DFT results

r2SCAN run on NaLuTaReO8 (I-4) finished: E_form = -2.65 eV/atom
r2SCAN+U run on Tc2FeNaO6 (R3, no. 146) finished: E_form = -1.75 eV/atom